Q: What does PBE+D3(BJ) give for a sheet of VOF (Pmmn) (2 layers)?
A: The highest spin moment of any atom is 1.843 Bohr magnetons.

Q: What does r²SCAN give for a vanadium substitutional on W (site 1 of 3) in W3MoO12 (P4) (1/6 substitution)?
A: The highest spin moment of any atom is 0.179 Bohr magnetons.

Q: What does HSE06 give for NbV2SnO8 (Immm)?
A: The highest spin moment of any atom is 1.497 Bohr magnetons.

Q: What does LDA give for a 2D sheet of MnPtS4?
A: The highest spin moment of any atom is 2.845 Bohr magnetons.

Q: What does r²SCAN give for a neutral Ge vacancy (V_Ge) (site 2 of 2) in SnGe2SiO8 (Imm2) (36 atoms per supercell) (remark: doubtful)?
A: The highest spin moment of any atom is 0.800 Bohr magnetons.

Q: What does LDA give for MnBi2S2Te2 (R3m)?
A: The highest spin moment of any atom is 4.605 Bohr magnetons.

Q: What does r²SCAN give for a (001) slab of stranskiite (CuZn2As2O8) (film 6.3 angstroms in thickness)?
A: The highest spin moment of any atom is 0.675 Bohr magnetons.

Q: What does PBEsol+D3(BJ) give for a neutral Ag vacancy (V_Ag) in Ag2CdO4 (I41/amd) (28 atoms per supercell)?
A: The highest spin moment of any atom is 0.555 Bohr magnetons.

Task: estimate the GGA-PBE result for an As substitutional on Se (As_Se) in a sheet of Al2SeS (1/9 substitution).
Answer: highest spin moment of any atom 0.591 Bohr magnetons

Task: estimate the LDA result for a 2D sheet of CrSiTe3 (R-3) (1-layer).
Answer: highest spin moment of any atom 3.502 Bohr magnetons

Task: estimate the LDA result for a neutral W vacancy (V_W) (site 1 of 2) in W2Mo2S5Se3 (P3m1) (36 atoms per supercell).
Answer: highest spin moment of any atom 0.000 Bohr magnetons

Q: What does LDA give for a Ti substitutional on Bi (Ti_Bi) in Li2NbBiO6 (R3) (1/4 substitution)?
A: The highest spin moment of any atom is 0.079 Bohr magnetons.